Within PBEsol ΔSCF on r2SCAN+rVV10 geometries, a C atom (in C11H10Co2O5; bonded to O and Co; C-O 1.14 Å, C-Co 1.75 Å) of the adsorbed product of the step CCTBA → CO* + C11H10Co2O5* (CCTBA dissociates at its Co-C bond) on pristine platinum (111) substrate (coverage 0.94 per nm²) (remark: its lab check passed, but had no case like this; the program warned about the relaxation's electronic state; the product may have lower forms) is found to have a core-level C 1s binding energy (from the Fermi level, calibrated to one measured line) of 285.80 eV.